First-principles data

When a complex of an interstitial lithium atom and an iron-on-gallium substitution in wurtzite gallium nitride (charge 0, spin 2, about Cs symmetry, nucleus: Ga with 4 N at 1.92 to 1.95 Å, 3.01 Å from the atom with the most spin) is calculated with PBEsol on HSE06 geometries, the C_Q(⁶⁹Ga) is -6.15 MHz and the atomic spin population (Voronoi partitioning) is 0.011 electrons.